Relaxed structures from a DFT study of Zr on Ga's site in GaAlSb2 (P-4m2)

They can include metastable forms and reference structures, such as a clean host or a free molecule. Learned potentials proposed many of the starting structures, and made any amorphous part.

A periodic cell (12 Al, 11 Ga, 24 Sb and 1 Zr atoms, charge -1), relaxed in HSE06:
48
Lattice="-4.3383 -8.6766 -6.1288 4.3383 -8.6766 6.1288 -8.6766 4.3383 6.1288" pbc="T T T"
Al -2.219 -10.846 -3.126
Al -2.208 -6.471 -3.106
Al -6.571 -6.378 -3.005
Sb -2.236 -13.017 -1.603
Sb -6.506 -8.686 -1.625
Sb -2.224 -8.667 -1.597
Sb -2.218 -4.302 -1.583
Sb -6.512 -4.244 -1.476
Ga -0.053 -8.667 -0.053
Ga -4.38 -8.69 -0.024
Ga -8.68 -4.311 0.017
Ga -4.337 -4.337 0.009
Ga -2.98 -0.04 0.951
Sb -0.119 -10.838 1.446
Sb -0.114 -6.491 1.443
Sb -4.356 -10.866 1.51
Sb -8.704 -6.518 1.488
Sb -4.342 -6.52 1.507
Sb -0.086 -2.274 1.516
Sb -8.72 -2.121 1.49
Sb -0.085 -14.979 1.557
Sb -4.347 -2.238 1.589
Al -6.53 -10.881 3.049
Al -6.527 -6.52 3.024
Al -6.554 -2.168 3.046
Al -2.22 -10.729 3.117
Al -2.212 -6.652 3.123
Al -2.208 -2.32 3.133
Sb 1.872 -8.652 4.254
Sb -6.537 -13.032 4.642
Sb -6.496 -8.69 4.553
Sb -2.204 -4.458 4.647
Sb -6.548 -4.351 4.566
Sb -6.509 0.003 4.568
Sb -1.899 -8.694 4.757
Ga -4.235 -8.684 5.977
Ga -8.716 -8.606 6.002
Ga -8.713 -0.022 6.032
Zr 3.953 -8.602 6.078
Ga -4.389 -4.382 6.13
Ga -0.018 -4.373 6.133
Ga -4.311 -0.004 6.074
Sb -4.367 -6.572 7.608
Sb -4.346 -2.171 7.599
Sb -0.017 -6.498 7.687
Al -6.585 -6.56 9.034
Al -6.577 -2.087 9.017
Al -2.207 -6.497 9.18

A periodic cell (12 Al, 11 Ga, 24 Sb and 1 Zr atoms, charge +1), relaxed in DD-RSH-CAM:
48
Lattice="-4.3383 -8.6766 -6.1288 4.3383 -8.6766 6.1288 -8.6766 4.3383 6.1288" pbc="T T T"
Zr -4.355 -8.66 -6.078
Al -6.558 -6.498 -3.039
Sb -2.175 -8.667 -1.551
Sb -2.195 -13.025 -1.539
Sb -6.504 -8.682 -1.547
Sb -6.519 -4.328 -1.535
Sb -2.184 -4.31 -1.526
Ga -4.337 -8.671 -0.016
Ga -8.651 -4.34 0.034
Ga -4.352 -4.349 0.002
Sb -4.338 -10.84 1.503
Sb -0.024 -10.827 1.512
Sb -8.683 -6.528 1.523
Sb -4.346 -6.514 1.517
Sb -0.017 -6.521 1.512
Sb -8.683 -2.156 1.524
Sb -4.353 -2.179 1.518
Sb -0.005 -15.02 1.611
Sb -0.013 -2.31 1.597
Al -2.187 -10.853 3.05
Al -6.508 -10.82 3.016
Al -6.511 -6.507 3.047
Al -2.184 -6.504 3.048
Al -10.822 -6.514 3.085
Al -6.515 -2.178 3.052
Al -2.222 -2.191 3.092
Al -10.813 -2.14 3.092
Sb -6.438 -13.017 4.525
Sb 2.061 -8.676 4.524
Sb -6.505 -8.678 4.565
Sb -2.201 -8.68 4.559
Sb -2.201 -4.358 4.596
Sb -6.521 -4.344 4.573
Sb -6.492 -0.008 4.567
Ga -4.351 -8.678 6.112
Ga -0.075 -8.687 6.135
Ga -8.684 -8.614 6.062
Ga -4.367 -4.351 6.12
Ga -8.681 -4.334 6.105
Ga -0.028 -4.333 6.119
Ga -8.668 -0.054 6.068
Ga -4.335 -0.01 6.115
Sb -4.353 -6.517 7.642
Sb -0.009 -6.508 7.633
Sb -4.347 -2.18 7.637
Al -6.524 -6.534 9.146
Al -6.519 -2.136 9.149
Al -2.176 -6.54 9.152

A periodic cell (12 Al, 11 Ga, 24 Sb and 1 Zr atoms, charge -1, net moment 2 μB), relaxed in DD-RSH-CAM:
48
Lattice="-4.3383 -8.6766 -6.1288 4.3383 -8.6766 6.1288 -8.6766 4.3383 6.1288" pbc="T T T"
Al -2.152 -10.884 -3.026
Al -6.512 -6.473 -3.027
Al -2.138 -6.445 -3.019
Sb -2.148 -8.663 -1.569
Sb -2.164 -13.056 -1.531
Sb -6.502 -8.673 -1.538
Sb -6.493 -4.315 -1.502
Sb -2.136 -4.292 -1.506
Ga -0.014 -13.039 0.009
Ga -8.667 -8.683 0.003
Ga -4.309 -8.657 -0.033
Ga -0.011 -8.672 -0.005
Ga -8.66 -4.324 0.009
Ga -4.311 -4.328 0.012
Sb -0.024 -10.852 1.48
Sb -4.313 -10.825 1.483
Sb -8.681 -6.511 1.532
Sb -4.338 -6.509 1.53
Sb -0.024 -6.5 1.488
Sb -8.68 -2.155 1.538
Sb -4.327 -2.163 1.543
Sb 0.01 -2.239 1.639
Sb 0.021 -15.088 1.653
Al 2.126 -10.874 3.012
Al -6.465 -10.843 3.022
Al 2.127 -6.506 3.019
Al -2.168 -10.851 3.055
Al -6.514 -6.515 3.064
Al -2.169 -6.512 3.063
Al -6.504 -2.161 3.065
Al -2.171 -2.203 3.109
Sb -6.396 -13.017 4.497
Sb 2.037 -8.697 4.467
Sb -6.531 -8.692 4.577
Sb -2.209 -8.686 4.583
Sb -2.203 -4.367 4.624
Sb -6.514 -4.339 4.586
Sb -6.496 0.007 4.588
Ga -4.37 -8.677 6.119
Ga -0.03 -8.697 6.095
Zr 4.316 -8.657 6.112
Ga -0.001 -4.349 6.122
Ga -8.654 0.03 6.149
Ga -4.364 -4.36 6.155
Sb 0.032 -6.535 7.627
Sb -4.341 -6.53 7.673
Sb -4.341 -2.175 7.663
Al -2.121 -6.52 9.157

A periodic cell (12 Al, 11 Ga, 24 Sb and 1 Zr atoms, net moment 1 μB), relaxed in DD-RSH-CAM:
48
Lattice="-4.3383 -8.6766 -6.1288 4.3383 -8.6766 6.1288 -8.6766 4.3383 6.1288" pbc="T T T"
Al -6.534 -6.49 -3.048
Sb -2.171 -8.669 -1.566
Sb -2.187 -13.036 -1.541
Sb -6.505 -8.677 -1.549
Sb -6.488 -4.326 -1.529
Sb -2.153 -4.307 -1.533
Ga -0.027 -12.995 -0.02
Ga -4.329 -8.666 -0.025
Ga -0.016 -8.674 -0.02
Ga -8.63 -4.332 0.013
Ga -4.319 -4.337 -0.004
Sb -4.333 -10.833 1.496
Sb -0.032 -10.834 1.493
Sb -8.679 -6.516 1.522
Sb -4.347 -6.508 1.516
Sb -0.028 -6.519 1.497
Sb -8.683 -2.157 1.526
Sb -4.346 -2.173 1.524
Sb 0.001 -15.073 1.605
Sb -0.003 -2.272 1.597
Al 2.13 -10.866 3.016
Al -6.496 -10.828 3.024
Al 2.132 -6.492 3.022
Al -2.183 -10.848 3.055
Al -10.831 -6.527 3.081
Al -6.513 -6.51 3.055
Al -2.184 -6.512 3.053
Al -6.513 -2.169 3.057
Al -2.196 -2.19 3.084
Al -10.824 -2.135 3.085
Sb -6.388 -13.011 4.518
Sb 2.014 -8.684 4.501
Sb -6.536 -8.68 4.575
Sb -2.23 -8.681 4.577
Sb -2.205 -4.358 4.596
Sb -6.523 -4.339 4.578
Sb -6.499 -0.002 4.579
Ga -4.381 -8.672 6.12
Ga -0.079 -8.689 6.114
Zr 4.314 -8.669 6.102
Ga -4.367 -4.351 6.131
Ga -0.023 -4.338 6.115
Ga -8.667 -0.02 6.112
Ga -4.334 -0.007 6.121
Sb -0.001 -6.518 7.63
Sb -4.353 -6.515 7.661
Sb -4.352 -2.178 7.651
Al -2.157 -6.526 9.163

A periodic cell (12 Al, 11 Ga, 24 Sb and 1 Zr atoms, charge -3, net moment 2 μB), relaxed in DD-RSH-CAM with forces of up to 0.11 eV/Å left:
48
Lattice="-4.3383 -8.6766 -6.1288 4.3383 -8.6766 6.1288 -8.6766 4.3383 6.1288" pbc="T T T"
Al -2.274 -10.837 -3.163
Al -2.293 -6.513 -3.134
Al -6.45 -6.376 -3.059
Sb -2.187 -13.005 -1.609
Sb -6.485 -8.658 -1.627
Sb -2.151 -8.683 -1.573
Sb -2.183 -4.355 -1.563
Sb -6.525 -4.258 -1.486
Ga -0.057 -13.046 -0.004
Ga -4.335 -8.677 -0.035
Ga -8.766 -4.3 -0.033
Ga -4.335 -4.303 0.02
Ga -0.033 -4.323 0.039
Ga -0.009 -8.699 0.069
Sb -0.08 -15.301 1.375
Sb -0.071 -2.027 1.358
Sb -4.265 -10.855 1.494
Sb -8.701 -6.496 1.494
Sb -4.287 -6.509 1.524
Sb -8.748 -2.137 1.525
Sb 0.051 -10.915 1.554
Sb 0.096 -6.486 1.568
Sb -4.35 -2.237 1.663
Al -6.439 -10.891 3.034
Al -6.504 -6.513 3.024
Al -2.132 -10.743 3.113
Al -2.115 -6.652 3.118
Al -2.099 -2.27 3.077
Al -6.575 -2.159 3.08
Sb 1.092 -8.681 4.137
Sb -6.573 -8.69 4.545
Sb -6.548 -4.351 4.585
Sb -2.14 -4.428 4.6
Sb -6.547 0.031 4.577
Sb -6.675 -12.972 4.652
Sb -2.041 -8.703 4.806
Zr 3.521 -8.65 5.516
Ga -4.371 -8.685 6.023
Ga -4.318 0.023 6.049
Ga -4.334 -4.359 6.093
Ga 0.032 -4.386 6.127
Ga 1.255 -8.693 6.98
Sb -4.32 -6.535 7.617
Sb -4.259 -2.155 7.583
Sb 0.004 -6.465 7.753
Al -2.184 -6.427 9.225
Al -6.387 -6.481 9.252
Al -6.309 -2.227 9.261

A periodic cell (12 Al, 11 Ga, 24 Sb and 1 Zr atoms, charge -2, net moment 1 μB), relaxed in DD-RSH-CAM:
48
Lattice="-4.3383 -8.6766 -6.1288 4.3383 -8.6766 6.1288 -8.6766 4.3383 6.1288" pbc="T T T"
Al -2.215 -10.865 -3.095
Al -2.217 -6.434 -3.091
Al -6.591 -6.361 -3.02
Sb -2.219 -13.035 -1.588
Sb -6.522 -8.672 -1.644
Sb -2.209 -8.652 -1.61
Sb -2.219 -4.277 -1.564
Sb -6.536 -4.24 -1.473
Ga -4.38 -8.675 -0.05
Ga -0.059 -8.674 -0.031
Ga -8.715 -4.303 0.015
Ga -4.352 -4.321 0.024
Ga -2.888 -0.029 0.923
Sb -0.125 -10.865 1.448
Sb -0.111 -6.479 1.449
Sb -4.346 -10.847 1.49
Sb -8.716 -6.519 1.496
Sb -4.342 -6.517 1.515
Sb -8.731 -2.115 1.502
Sb -0.087 -15.03 1.591
Sb -0.078 -2.272 1.577
Sb -4.375 -2.191 1.561
Al -6.518 -10.878 3.02
Al -6.536 -6.531 3.023
Al -6.558 -2.175 3.044
Al -2.223 -10.726 3.118
Al -2.205 -6.652 3.127
Al -2.238 -2.311 3.12
Sb 1.894 -8.656 4.254
Sb -6.499 -8.704 4.548
Sb -6.53 -13.018 4.584
Sb -2.216 -4.45 4.638
Sb -6.559 -4.359 4.564
Sb -6.524 0.007 4.553
Sb -1.852 -8.698 4.76
Ga -8.706 -8.665 6.041
Ga -4.216 -8.691 5.959
Zr 4.01 -8.638 6.07
Ga -4.397 -4.392 6.138
Ga -0.02 -4.378 6.135
Ga -8.714 0.013 6.06
Ga -4.32 -0.005 6.065
Sb -4.379 -6.59 7.615
Sb -0.028 -6.528 7.649
Sb -4.357 -2.168 7.602
Al -6.598 -6.543 9.042
Al -6.581 -2.103 9.032
Al -2.193 -6.489 9.16

A periodic cell (12 Al, 11 Ga, 24 Sb and 1 Zr atoms, charge -1), relaxed in DD-RSH-CAM:
48
Lattice="-4.3383 -8.6766 -6.1288 4.3383 -8.6766 6.1288 -8.6766 4.3383 6.1288" pbc="T T T"
Al -2.227 -10.842 -3.134
Al -2.217 -6.471 -3.111
Al -6.582 -6.374 -3.008
Sb -2.238 -13.014 -1.617
Sb -6.505 -8.686 -1.64
Sb -2.226 -8.666 -1.606
Sb -2.22 -4.301 -1.594
Sb -6.509 -4.243 -1.48
Ga -0.056 -8.666 -0.052
Ga -4.382 -8.693 -0.025
Ga -8.675 -4.311 0.024
Ga -4.332 -4.343 0.013
Ga -2.963 -0.045 0.967
Sb -0.125 -10.841 1.45
Sb -0.119 -6.485 1.447
Sb -4.352 -10.866 1.523
Sb -8.705 -6.522 1.495
Sb -4.337 -6.526 1.52
Sb -0.097 -2.253 1.507
Sb -8.723 -2.118 1.498
Sb -0.096 -14.987 1.553
Sb -4.359 -2.236 1.588
Al -6.528 -6.521 3.024
Al -6.559 -2.168 3.049
Al -6.53 -10.883 3.052
Al -2.215 -10.722 3.128
Al -2.205 -6.66 3.133
Al -2.214 -2.326 3.13
Sb 1.842 -8.652 4.258
Sb -6.481 -8.69 4.549
Sb -6.534 -13.035 4.642
Sb -2.203 -4.46 4.644
Sb -6.551 -4.351 4.561
Sb -6.506 0.003 4.563
Sb -1.851 -8.695 4.774
Ga -4.212 -8.683 5.975
Ga -8.712 -8.608 5.994
Ga -8.713 -0.014 6.03
Zr 3.96 -8.593 6.05
Ga -4.392 -4.381 6.132
Ga -0.014 -4.373 6.135
Ga -4.306 -0.007 6.073
Sb -4.37 -6.572 7.616
Sb -4.346 -2.172 7.609
Sb -0.03 -6.507 7.681
Al -6.591 -6.557 9.033
Al -6.581 -2.089 9.017
Al -2.21 -6.498 9.18

A periodic cell (12 Al, 12 Ga and 24 Sb atoms), relaxed in HSE06 with forces of up to 0.16 eV/Å left:
48
Lattice="-4.3383 -8.6766 -6.1288 4.3383 -8.6766 6.1288 -8.6766 4.3383 6.1288" pbc="T T T"
Al -2.173 -10.852 -3.063
Al -2.173 -6.517 -3.061
Al -6.498 -6.51 -3.043
Sb -2.172 -13.021 -1.534
Sb -6.489 -8.678 -1.509
Sb -2.176 -8.687 -1.528
Sb -6.506 -4.334 -1.518
Sb -2.175 -4.348 -1.533
Ga -4.33 -13.021 0.018
Ga -4.325 -8.682 0.033
Ga -0.005 -8.685 -0.003
Ga -8.68 -4.335 0.015
Ga -4.334 -4.337 0.021
Ga -0.006 -4.343 -0.001
Ga -0.011 -0.006 -0.002
Sb -0.005 -15.192 1.526
Sb -4.309 -10.861 1.546
Sb 0 -10.856 1.523
Sb -8.674 -6.513 1.534
Sb -4.314 -6.502 1.544
Sb -0.005 -6.514 1.521
Sb -8.676 -2.163 1.534
Sb -4.327 -2.17 1.538
Sb -0.008 -2.173 1.526
Al -6.494 -10.85 3.063
Al -2.147 -10.846 3.083
Al 2.166 -10.845 3.071
Al -6.496 -6.515 3.066
Al -2.15 -6.517 3.081
Al 2.164 -6.516 3.064
Al -6.504 -2.168 3.07
Al -2.162 -2.169 3.088
Sb -6.506 -13.015 4.605
Sb -6.507 -8.685 4.595
Sb -2.15 -8.68 4.621
Sb 2.164 -8.681 4.597
Sb -2.162 -4.35 4.606
Sb -6.504 -4.343 4.597
Sb -6.511 0.003 4.597
Ga -8.678 -8.685 6.123
Ga -4.342 -8.679 6.132
Ga 0.003 -8.679 6.144
Ga -4.338 -4.349 6.138
Ga -4.338 -0.004 6.13
Sb -4.337 -6.521 7.663
Sb 0.014 -6.511 7.667
Sb -4.335 -2.174 7.661
Al -2.165 -6.505 9.196

A periodic cell (12 Al, 11 Ga, 24 Sb and 1 Zr atoms, charge +1), relaxed in HSE06:
48
Lattice="-4.3383 -8.6766 -6.1288 4.3383 -8.6766 6.1288 -8.6766 4.3383 6.1288" pbc="T T T"
Zr -4.343 -8.655 -6.077
Al -6.542 -6.485 -3.014
Sb -2.186 -13.017 -1.517
Sb -6.492 -8.666 -1.511
Sb -2.165 -8.655 -1.524
Sb -6.494 -4.317 -1.502
Sb -2.171 -4.301 -1.503
Ga -4.351 -12.993 0.016
Ga -8.664 -8.676 0.016
Ga -4.322 -8.652 0.013
Ga -4.33 -4.332 0.029
Ga -8.623 -4.329 0.061
Sb -4.322 -10.823 1.523
Sb -0.017 -10.824 1.521
Sb -8.668 -6.515 1.545
Sb -4.332 -6.494 1.541
Sb -0.01 -6.508 1.523
Sb -4.338 -2.163 1.541
Sb -8.665 -2.146 1.545
Sb 0.005 -15.02 1.621
Sb -0.002 -2.296 1.611
Al -6.494 -10.807 3.04
Al -2.172 -10.839 3.08
Al -10.812 -6.503 3.107
Al -6.497 -6.495 3.08
Al -2.169 -6.49 3.078
Al -6.502 -2.167 3.083
Al -2.205 -2.173 3.119
Al -10.802 -2.135 3.108
Sb 2.056 -8.671 4.549
Sb -6.403 -13.002 4.553
Sb -6.498 -8.669 4.6
Sb -2.196 -8.668 4.594
Sb -6.511 -4.331 4.609
Sb -2.186 -4.343 4.629
Sb -6.482 0.005 4.601
Ga -4.345 -8.667 6.141
Ga -8.682 -8.61 6.084
Ga -8.674 -4.323 6.131
Ga -4.352 -4.339 6.146
Ga -8.662 -0.04 6.089
Ga -0.071 -8.674 6.163
Sb -4.34 -6.504 7.662
Sb 0.003 -6.496 7.653
Sb -4.339 -2.169 7.66
Al -6.517 -6.526 9.164
Al -2.162 -6.527 9.178
Al -6.517 -2.129 9.17
